Calculated properties

formula	space group	case	functional	remark	aluminum-27 A-tensor principal value closest to zero [MHz]	²⁷Al principal hyperfine constant A_ii (middle in magnitude) [MHz]	principal ²⁷Al hyperfine coupling of largest magnitude [MHz]
wurtzite AlN	P63mc	P on Al's site, charge -1, spin 1/2, about Cs symmetry, nucleus: Al with 4 N at 1.87 to 1.90 Å, 6.63 Å from the atom with the most spin, mean of 2 alike	HSE06	this charge is never the stable one; rough, as it's sensitive to the k-mesh; the isotropic part lacks core polarization	6.23	6.52	7.04
alpha-Al2O3	R-3c, No. 167	Mo on the Al site, charge -1, spin 1, about C3 symmetry, nucleus: Al with 6 O at 1.85 to 2.00 Å, 3.57 Å from the atom with the most spin, mean of 3 alike	HSE06	the isotropic part lacks core polarization	5.42	5.48	7.46
HfZrO4	Pc, No. 7	Al-W pair (Al_Zr–W_Hf), polar orthorhombic phase, Hf and Zr in alternate (001) planes, charge -3, spin 1, about C1 symmetry, nucleus: Al with 6 O at 1.83 to 2.09 Å, part of the defect, 3.66 Å from the atom with the most spin	HSE06	the isotropic part lacks core polarization	12.0	12.4	14.8
diamond cubic Si	Fd-3m, No. 227	Al-Se pair (Al_Si–Se_Si), charge 0, spin 1/2, about C3v symmetry, nucleus: Al with 3 Si at 2.41 Å and 1 Se at 2.55 Å, part of the defect, 4.04 Å from the atom with the most spin	HSE06	probably depends on the cell's size; the isotropic part lacks core polarization	-0.19	-0.19	5.78
h-BN	P63/mmc, No. 194	Al-B pair (Al_B–B_N), at the measured lattice, charge +3, spin 1/2, about Cs symmetry, nucleus: Al with 3 N at 1.98 to 1.99 Å and 1 B at 2.13 Å, part of the defect, 2.13 Å from the atom with the most spin	HSE06	the isotropic part lacks core polarization	174	175	192